crystal	case	functional	remark	IIR per cell (E ⊥ surface) [km/mol]
low-cristobalite SiO2(101) (single-silanol coverage: 4.9 nm⁻²)	band of the bend of OH bonded to Hf and Si (mixed with the Si-O stretch of OH bonded to Si; bend of OH bonded to Si; the higher in wavenumber of 2 such; 2 modes per cell) at the reacting site before the step Hf-O-H* + HfCl4 → Hf-O-HfCl3* + HCl (earlier: HfCl4 binds at O-H and loses Cl as HCl, then H2O replaces the grafted group's Cl with OH, releasing HCl (three times)), cell area 1.6 nm²	DFT (PBEsol)	not checked against measurements	280